## rhombohedral Y2ScAlN4 in R3m, #160
PBE results
lowest optical-branch frequency at the BZ center (negative for an imaginary mode): 111.4 cm-1

## PdNi3 in Pmmm
SevenNet-0 (machine-learned potential) results
lowest optical-branch frequency at the BZ center (negative for an imaginary mode): 100.3 cm-1

## tetragonal CoNi4Al5 in P4/mmm, #123
MEAM (force field) results
lowest optical-branch frequency at the BZ center (negative for an imaginary mode): 96.42 cm-1

## monoclinic Mo3Se5Te in Cm, #8
PET-OMAD-S+D3(BJ) (machine-learned potential) results
lowest optical-branch frequency at the BZ center (negative for an imaginary mode): 85.92 cm-1

## monoclinic Ga2AlAs2Sb in Cm, #8
PET-OMat-S (machine-learned potential) results
lowest optical-branch frequency at the BZ center (negative for an imaginary mode): 64.16 cm-1

## trigonal MnFeSe2 in P-3m1, #164
PET-OMat-S (machine-learned potential) results
lowest optical-branch frequency at the BZ center (negative for an imaginary mode): 130.1 cm-1

## MgCd3S2Se2 in Cm
PET-MAD-S 1.6 (machine-learned potential) results
lowest optical-branch frequency at the BZ center (negative for an imaginary mode): 39.72 cm-1

## tetragonal WRuO4 in P-42_1m, #113
PBEsol results
lowest optical-branch frequency at the BZ center (negative for an imaginary mode): 137.0 cm-1

## monoclinic WMoSi4 in C2/m, #12
PET-MAD-S 1.6 (machine-learned potential) results
lowest optical-branch frequency at the BZ center (negative for an imaginary mode): 118.1 cm-1

## orthorhombic Ta2AsP in Imm2, #44
PBE results
lowest optical-branch frequency at the BZ center (negative for an imaginary mode): 127.3 cm-1

## rhombohedral PtCu4 in R-3m, #166
PBEsol results
lowest optical-branch frequency at the BZ center (negative for an imaginary mode): 59.10 cm-1

## monoclinic Pd2Ni5 in C2/m, #12
MEAM (force field) results
lowest optical-branch frequency at the BZ center (negative for an imaginary mode): 127.2 cm-1